DFT results

Within r²SCAN+U, Mn2FeNbO6 (space group R3) is found to have a vibrational Helmholtz energy A_vib at 50 K of 62 meV/atom, a vibrational Helmholtz energy A_vib at 100 K of 60 meV/atom, a vibrational Helmholtz energy A_vib at 200 K of 51 meV/atom, a vibrational Helmholtz energy A_vib at 298 K of 35 meV/atom, a vibrational Helmholtz energy A_vib at 600 K of -54 meV/atom and a vibrational Helmholtz energy A_vib at 1000 K of -227 meV/atom.
Within r²SCAN+rVV10, Al3Te3I (space group Pnma) is found to have a vibrational Helmholtz energy A_vib at 50 K of 30 meV/atom, a vibrational Helmholtz energy A_vib at 100 K of 24 meV/atom, a vibrational Helmholtz energy A_vib at 200 K of 0.0 meV/atom, a vibrational Helmholtz energy A_vib at 298 K of -34 meV/atom, a vibrational Helmholtz energy A_vib at 600 K of -181 meV/atom and a vibrational Helmholtz energy A_vib at 1000 K of -436 meV/atom.
Within r²SCAN, AuSc3O6 (space group P-1) is found to have a vibrational Helmholtz energy A_vib at 50 K of 67 meV/atom, a vibrational Helmholtz energy A_vib at 100 K of 66 meV/atom, a vibrational Helmholtz energy A_vib at 200 K of 58 meV/atom, a vibrational Helmholtz energy A_vib at 298 K of 44 meV/atom, a vibrational Helmholtz energy A_vib at 600 K of -38 meV/atom and a vibrational Helmholtz energy A_vib at 1000 K of -202 meV/atom.
CoInCrS3 (space group P21/m) was studied in r²SCAN, where its vibrational Helmholtz energy A_vib at 50 K equals 36 meV/atom, its vibrational Helmholtz energy A_vib at 100 K equals 31 meV/atom, its vibrational Helmholtz energy A_vib at 200 K equals 12 meV/atom, its vibrational Helmholtz energy A_vib at 298 K equals -17 meV/atom, its vibrational Helmholtz energy A_vib at 600 K equals -148 meV/atom and its vibrational Helmholtz energy A_vib at 1000 K equals -381 meV/atom.
MgCd3Se4 (space group P-43m) was studied in r²SCAN+rVV10, where its vibrational Helmholtz energy A_vib at 50 K equals 25 meV/atom, its vibrational Helmholtz energy A_vib at 100 K equals 18 meV/atom, its vibrational Helmholtz energy A_vib at 200 K equals -7 meV/atom, its vibrational Helmholtz energy A_vib at 298 K equals -44 meV/atom, its vibrational Helmholtz energy A_vib at 600 K equals -199 meV/atom and its vibrational Helmholtz energy A_vib at 1000 K equals -466 meV/atom.
CuV2O6 (space group P-1) was studied in r²SCAN, where its vibrational Helmholtz energy A_vib at 50 K equals 75 meV/atom, its vibrational Helmholtz energy A_vib at 100 K equals 74 meV/atom, its vibrational Helmholtz energy A_vib at 200 K equals 65 meV/atom, its vibrational Helmholtz energy A_vib at 298 K equals 49 meV/atom, its vibrational Helmholtz energy A_vib at 600 K equals -33 meV/atom and its vibrational Helmholtz energy A_vib at 1000 K equals -197 meV/atom.
InGaIrO6 (space group P-31c) was studied in r²SCAN, where its vibrational Helmholtz energy A_vib at 50 K equals 70 meV/atom, its vibrational Helmholtz energy A_vib at 100 K equals 69 meV/atom, its vibrational Helmholtz energy A_vib at 200 K equals 60 meV/atom, its vibrational Helmholtz energy A_vib at 298 K equals 45 meV/atom, its vibrational Helmholtz energy A_vib at 600 K equals -37 meV/atom and its vibrational Helmholtz energy A_vib at 1000 K equals -201 meV/atom.
YIn3S6 (space group P21/m) was studied in r²SCAN, where its vibrational Helmholtz energy A_vib at 50 K equals 34 meV/atom, its vibrational Helmholtz energy A_vib at 100 K equals 31 meV/atom, its vibrational Helmholtz energy A_vib at 200 K equals 13 meV/atom, its vibrational Helmholtz energy A_vib at 298 K equals -15 meV/atom, its vibrational Helmholtz energy A_vib at 600 K equals -144 meV/atom and its vibrational Helmholtz energy A_vib at 1000 K equals -373 meV/atom.
BaAl2S4 (space group Cccm) was studied in r²SCAN+rVV10, where its vibrational Helmholtz energy A_vib at 50 K equals 46 meV/atom, its vibrational Helmholtz energy A_vib at 100 K equals 43 meV/atom, its vibrational Helmholtz energy A_vib at 200 K equals 28 meV/atom, its vibrational Helmholtz energy A_vib at 298 K equals 3 meV/atom, its vibrational Helmholtz energy A_vib at 600 K equals -111 meV/atom and its vibrational Helmholtz energy A_vib at 1000 K equals -320 meV/atom.
LaHICl (space group P63mc) was studied in r²SCAN+rVV10, where its vibrational Helmholtz energy A_vib at 50 K equals 59 meV/atom, its vibrational Helmholtz energy A_vib at 100 K equals 55 meV/atom, its vibrational Helmholtz energy A_vib at 200 K equals 36 meV/atom, its vibrational Helmholtz energy A_vib at 298 K equals 8 meV/atom, its vibrational Helmholtz energy A_vib at 600 K equals -115 meV/atom and its vibrational Helmholtz energy A_vib at 1000 K equals -333 meV/atom.
ZnBeSi2N4 (space group I-4) was studied in r²SCAN, where its vibrational Helmholtz energy A_vib at 50 K equals 104 meV/atom, its vibrational Helmholtz energy A_vib at 100 K equals 103 meV/atom, its vibrational Helmholtz energy A_vib at 200 K equals 100 meV/atom, its vibrational Helmholtz energy A_vib at 298 K equals 92 meV/atom, its vibrational Helmholtz energy A_vib at 600 K equals 40 meV/atom and its vibrational Helmholtz energy A_vib at 1000 K equals -80 meV/atom.
MnGaGe (space group P4/nmm) was studied in r²SCAN, where its vibrational Helmholtz energy A_vib at 50 K equals 28 meV/atom, its vibrational Helmholtz energy A_vib at 100 K equals 24 meV/atom, its vibrational Helmholtz energy A_vib at 200 K equals 4 meV/atom, its vibrational Helmholtz energy A_vib at 298 K equals -27 meV/atom, its vibrational Helmholtz energy A_vib at 600 K equals -166 meV/atom and its vibrational Helmholtz energy A_vib at 1000 K equals -410 meV/atom.
Within r²SCAN, Co2MnGe (space group Fm-3m) is found to have a vibrational Helmholtz energy A_vib at 50 K of 41 meV/atom, a vibrational Helmholtz energy A_vib at 100 K of 39 meV/atom, a vibrational Helmholtz energy A_vib at 200 K of 27 meV/atom, a vibrational Helmholtz energy A_vib at 298 K of 5 meV/atom, a vibrational Helmholtz energy A_vib at 600 K of -105 meV/atom and a vibrational Helmholtz energy A_vib at 1000 K of -309 meV/atom.
ZnTaNbO6 (space group P21212) was studied in r²SCAN, where its vibrational Helmholtz energy A_vib at 50 K equals 69 meV/atom, its vibrational Helmholtz energy A_vib at 100 K equals 67 meV/atom, its vibrational Helmholtz energy A_vib at 200 K equals 59 meV/atom, its vibrational Helmholtz energy A_vib at 298 K equals 43 meV/atom, its vibrational Helmholtz energy A_vib at 600 K equals -42 meV/atom and its vibrational Helmholtz energy A_vib at 1000 K equals -209 meV/atom.
TiF4 (space group Pnma) was studied in r²SCAN+rVV10, where its vibrational Helmholtz energy A_vib at 50 K equals 58 meV/atom, its vibrational Helmholtz energy A_vib at 100 K equals 55 meV/atom, its vibrational Helmholtz energy A_vib at 200 K equals 42 meV/atom, its vibrational Helmholtz energy A_vib at 298 K equals 21 meV/atom, its vibrational Helmholtz energy A_vib at 600 K equals -82 meV/atom and its vibrational Helmholtz energy A_vib at 1000 K equals -274 meV/atom.
Within r²SCAN, SrCa(CO3)2 (space group Pmc21) is found to have a vibrational Helmholtz energy A_vib at 50 K of 99 meV/atom, a vibrational Helmholtz energy A_vib at 100 K of 97 meV/atom, a vibrational Helmholtz energy A_vib at 200 K of 88 meV/atom, a vibrational Helmholtz energy A_vib at 298 K of 72 meV/atom, a vibrational Helmholtz energy A_vib at 600 K of -9 meV/atom and a vibrational Helmholtz energy A_vib at 1000 K of -165 meV/atom.
Cu3TaTe3S (space group R3m) was studied in r²SCAN+rVV10, where its vibrational Helmholtz energy A_vib at 50 K equals 27 meV/atom, its vibrational Helmholtz energy A_vib at 100 K equals 22 meV/atom, its vibrational Helmholtz energy A_vib at 200 K equals -1 meV/atom, its vibrational Helmholtz energy A_vib at 298 K equals -35 meV/atom, its vibrational Helmholtz energy A_vib at 600 K equals -181 meV/atom and its vibrational Helmholtz energy A_vib at 1000 K equals -436 meV/atom.
Within r²SCAN, Ag6RuF12 (space group R-3) is found to have a vibrational Helmholtz energy A_vib at 50 K of 36 meV/atom, a vibrational Helmholtz energy A_vib at 100 K of 31 meV/atom, a vibrational Helmholtz energy A_vib at 200 K of 9 meV/atom, a vibrational Helmholtz energy A_vib at 298 K of -22 meV/atom, a vibrational Helmholtz energy A_vib at 600 K of -160 meV/atom and a vibrational Helmholtz energy A_vib at 1000 K of -400 meV/atom.
NiCo3F8 (space group P1) was studied in r²SCAN+U, where its vibrational Helmholtz energy A_vib at 50 K equals 48 meV/atom, its vibrational Helmholtz energy A_vib at 100 K equals 46 meV/atom, its vibrational Helmholtz energy A_vib at 200 K equals 33 meV/atom, its vibrational Helmholtz energy A_vib at 298 K equals 11 meV/atom, its vibrational Helmholtz energy A_vib at 600 K equals -97 meV/atom and its vibrational Helmholtz energy A_vib at 1000 K equals -296 meV/atom.
Within r²SCAN+rVV10, CH3CsN2O (space group P212121) is found to have a vibrational Helmholtz energy A_vib at 50 K of 183 meV/atom, a vibrational Helmholtz energy A_vib at 100 K of 180 meV/atom, a vibrational Helmholtz energy A_vib at 200 K of 169 meV/atom, a vibrational Helmholtz energy A_vib at 298 K of 154 meV/atom, a vibrational Helmholtz energy A_vib at 600 K of 83 meV/atom and a vibrational Helmholtz energy A_vib at 1000 K of -51 meV/atom.
CaCrF6 (space group R-3) was studied in r²SCAN+U, where its vibrational Helmholtz energy A_vib at 50 K equals 54 meV/atom, its vibrational Helmholtz energy A_vib at 100 K equals 51 meV/atom, its vibrational Helmholtz energy A_vib at 200 K equals 38 meV/atom, its vibrational Helmholtz energy A_vib at 298 K equals 17 meV/atom, its vibrational Helmholtz energy A_vib at 600 K equals -88 meV/atom and its vibrational Helmholtz energy A_vib at 1000 K equals -283 meV/atom.
Within r²SCAN, SmAsO4 (space group I41/a) is found to have a vibrational Helmholtz energy A_vib at 50 K of 73 meV/atom, a vibrational Helmholtz energy A_vib at 100 K of 71 meV/atom, a vibrational Helmholtz energy A_vib at 200 K of 63 meV/atom, a vibrational Helmholtz energy A_vib at 298 K of 47 meV/atom, a vibrational Helmholtz energy A_vib at 600 K of -36 meV/atom and a vibrational Helmholtz energy A_vib at 1000 K of -201 meV/atom.
CdIn2SnAs4 (space group I-42m) was studied in r²SCAN+rVV10, where its vibrational Helmholtz energy A_vib at 50 K equals 26 meV/atom, its vibrational Helmholtz energy A_vib at 100 K equals 20 meV/atom, its vibrational Helmholtz energy A_vib at 200 K equals -4 meV/atom, its vibrational Helmholtz energy A_vib at 298 K equals -39 meV/atom, its vibrational Helmholtz energy A_vib at 600 K equals -190 meV/atom and its vibrational Helmholtz energy A_vib at 1000 K equals -450 meV/atom.
Ba2CaUO6 (space group P21/c) was studied in r²SCAN, where its vibrational Helmholtz energy A_vib at 50 K equals 48 meV/atom, its vibrational Helmholtz energy A_vib at 100 K equals 45 meV/atom, its vibrational Helmholtz energy A_vib at 200 K equals 31 meV/atom, its vibrational Helmholtz energy A_vib at 298 K equals 7 meV/atom, its vibrational Helmholtz energy A_vib at 600 K equals -105 meV/atom and its vibrational Helmholtz energy A_vib at 1000 K equals -311 meV/atom.